Computed values

Calculations on GeO2 (I41/amd, no. 141) with DFT-PBEsol yield a crystallographic density D_x of 5.508 g/cm^3, an average nearest-neighbor distance of 1.878 Å, a cell length a of 3.722 Å, a unit cell dimension c of 9.107 Å and a shortest Ge–X distance (X any atom) of 1.878 Å. As measured, GeO2 (phase not stated) has a density of 4.228 g/cm³ (298 K).